{"compound": "N2O12Si6Sr3", "space_group": "#147", "method": "PBEsol", "hole mass (harmonic mean over directions) [m_e]": 2.036}
{"compound": "GeHfO8SiZr", "space_group": "#82", "method": "PW91", "remark": "doubtful", "hole mass (harmonic mean over directions) [m_e]": 1.531}